First-principles data

1. monoclinic ZrO2 (P21/c), N on O's site next to Sc on Zr's site, charge -1, spin 1/2, on the O site with 4 Zr at a mean 2.21 Å, about C1 symmetry: DFT-HSE06 (remark: this charge is never the stable one) net spin magnetization summed over all N sites 0.81 electrons, net spin magnetization summed over all O sites 0.18 electrons, net spin magnetization summed over all Sc sites 0.02 electrons, net spin magnetization summed over all Zr sites -0.01 electrons